Computed values

[LAK on r2SCAN geometries] O-doped AlSb (F-43m, 5.4×10²⁰ cm⁻³, 3.12% of Sb sites substituted), periodic neutral dopants, r2SCAN+rVV10 lattice of the undoped material, dopant site symmetry 3m, SOC not included (remark: not checked against measurements): energy of the L-point electron valley measured from the conduction-band edge, without doping = 0.216 eV, L-valley energy shift with respect to the CB edge due to doping = 0.023 eV, position of the Γ conduction-band minimum relative to Ec before doping = 0.705 eV